Zr4CuRh (P4/mmm, no. 123) by HSE06 => density of electronic states g(E) within roughly 0.4 eV on either side of the Fermi level 0.532 states/eV per atom, largest normal-mode wavenumber at the simulation cell's Brillouin-zone center 230.4 cm-1
YHf2Ir2 (Fmmm, no. 69) by rMS-RPBEl => density of electronic states g(E) within roughly 0.4 eV on either side of the Fermi level 0.766 states/eV per atom